DFT results

Sr2Nb2O5 [#123]; r²SCAN; energy of formation -2.77 eV/atom